With ωB97M-V//ωB97X-D3(BJ), we obtain for gaseous Fe(acac)3⁺ (triplet, cation of: tris(acetylacetonato)iron) (remark: a ground state's spin is unsure) an electronic energy of the septet relative to the triplet of -0.16 eV.